Task: estimate the HSE06 ΔSCF on r²SCAN geometries result for La on Zr's site next to Si on Zr's site in monoclinic ZrO2 (space group P21/c) (charge -1, atom: O with 3 Zr at 2.04 to 2.16 Å, 3.2 Å from the defect) (remark: such values missed their lab check).
Answer: O 1s binding energy shift with respect to the corresponding site in the pristine bulk -1.12 eV and O 1s XPS chemical shift vs. the mean of all oxygen sites in the defect-free crystal -0.87 eV